First-principles data

Formula	Space group	System	Method	Remark	Result
alpha-Si$_{3}$N$_{4}$	No. 159	cerium dopant on a silicon site (CeSi), substitutional on Wyckoff letter c (multiplicity 6), nitrogen coordination number 4, mean neighbour distance 1.74 Å	DFT (r2SCAN)	the spin is unsure	number of singly occupied orbitals in the +2 charge state 0.0; local magnetic moment on the Ce atom in charge state +1, within its PAW sphere 0.00 μ_B
2H-MoSe$_{2}$	-	barium dopant on a molybdenum site (BaMo)	r²SCAN+rVV10	the spin is unsure	number of singly occupied orbitals in the +1 charge state 1; local magnetic moment on the Ba atom in charge state +1, within its PAW sphere 0.02 μ_B
MgZn$_{3}$Se$_{4}$	No. 215	tungsten dopant on a magnesium site (WMg), ordered alloy	DFT (r2SCAN)	the spin is unsure	number of singly occupied orbitals in the +3 charge state 1; number of singly occupied orbitals in the +2 charge state 2; local magnetic moment on the W atom in charge state +3, within its PAW sphere 0.83 μ_B; local magnetic moment on the W atom in charge state +2, within its PAW sphere 1.60 μ_B
Pb$_{2}$ZrTiO$_{6}$	No. 160	nickel dopant on a zirconium site (NiZr)	DFT (r2SCAN)	a lower state may be missing	number of singly occupied orbitals in the +6 charge state 0.0; number of singly occupied orbitals in the +5 charge state 1
GaAl$_{3}$P$_{4}$	No. 215	rhodium dopant on a gallium site (RhGa), ordered alloy	DFT (r2SCAN)	the spin is unsure	number of singly occupied orbitals in the +2 charge state 0.0; number of singly occupied orbitals in the +1 charge state 1; number of singly occupied orbitals in the -1 charge state 3; local magnetic moment on the Rh atom in charge state +1, within its PAW sphere 0.39 μ_B; local magnetic moment on the Rh atom in charge state -1, within its PAW sphere 1.37 μ_B